Calculated properties

Mg3La3PdAu2 in P31m, no. 157; HSE06; electronic density of states near the Fermi level (within about 0.4 eV) 0.704 states/eV per atom
Y2Co12P7 in P-6, no. 174; r2SCAN; electronic density of states near the Fermi level (within about 0.4 eV) 0.426 states/eV per atom; degree of spin polarisation around E_F 12.04 %; max. atomic spin moment m_s 1.445 μ_B
LaCu2F8 in I422, no. 97; LDA; electronic density of states near the Fermi level (within about 0.4 eV) 0.255 states/eV per atom; degree of spin polarisation around E_F 93.23 %; max. atomic spin moment m_s 0.346 μ_B
HfNi2Si2 in I4/mmm, no. 139, Ge-on-Si substitution (GeSi), 1 in 18; HSE06; electronic density of states near the Fermi level (within about 0.4 eV) 0.338 states/eV per atom
TiFe2Ga in Fm-3m, no. 225, neutral vacant Fe site (VFe), 32-atom cell; r2SCAN (remark: doubtful); electronic density of states near the Fermi level (within about 0.4 eV) 0.870 states/eV per atom; degree of spin polarisation around E_F -42.57 %
SrPtNiGa2 in P4/nmm, no. 129, neutral Sr self-interstitial (Sr_i), 30-atom cell; HSE06; electronic density of states near the Fermi level (within about 0.4 eV) 0.405 states/eV per atom
SrCuNiP2 in I-4m2, Zn substituting for Ni, 1 in 5; PBEsol; electronic density of states near the Fermi level (within about 0.4 eV) 0.288 states/eV per atom
YPd5Sn in P4/mmm, no. 123; HSE06; electronic density of states near the Fermi level (within about 0.4 eV) 0.166 states/eV per atom; G_Hill 48.37 GPa; Young's modulus (Voigt–Reuss–Hill average) 129.2 GPa; single-crystal elastic constant C11 171.5 GPa; single-crystal elastic constant C12 105.5 GPa; single-crystal elastic constant C13 111.7 GPa
Zr4As3 in I-43d, neutral Zr vacancy, 28-atom cell; HSE06; electronic density of states near the Fermi level (within about 0.4 eV) 0.414 states/eV per atom
CuPS in Pnma, no. 62; HSE06; electronic density of states near the Fermi level (within about 0.4 eV) 0.015 states/eV per atom
Ca3Au2Zn2Sb4 in P-3m1, no. 164; PBEsol+D3(BJ); electronic density of states near the Fermi level (within about 0.4 eV) 0.130 states/eV per atom
Mg3Pt12Ge in P4/mmm, no. 123, neutral C interstitial (C_i), 32-atom cell; HSE06; electronic density of states near the Fermi level (within about 0.4 eV) 0.426 states/eV per atom